In-vacancy defect near the interface of pseudomorphically strained In0.5Ga0.5As on InP(001), 8.1 Å into the In0.5Ga0.5As from interface 1, at a site bonded to 4 As; TASK (remark: one site in one model; shallow levels aren't counted; the defect moves or rebonds away from this site); stable charge with the Fermi level at the VBM of In0.5Ga0.5As 1 e; stable charge with the Fermi level at the CBM of In0.5Ga0.5As -3 e
Ga_As substitutional defect near the Al2O3/In0.5Ga0.5As(001) interface (cation-terminated In0.5Ga0.5As face), 7.9 Å into the In0.5Ga0.5As from interface 2, the lower cation-terminated (001) face of In0.5Ga0.5As against Al2O3, at a site bonded to 2 Ga + 2 In; TASK (remark: one site in one model; shallow levels aren't counted); stable charge with the Fermi level at the VBM of In0.5Ga0.5As 0.00 e; stable charge with the Fermi level at the CBM of In0.5Ga0.5As -2 e